DFT results

YScPt intermetallic [P-62m, #189] / r2SCAN+SOC / density of states N(E) averaged over approximately E_F ± 0.2 eV 0.937 states/eV per atom
Cd5ZnSe3Te3 [P3m1, #156], neutral selenium antisite on the tellurium site (Se_Te) (site 1 of 3), 36-atom cell, from the pure elements / PET-OMat-S (machine-learned potential) / formation enthalpy -0.41 eV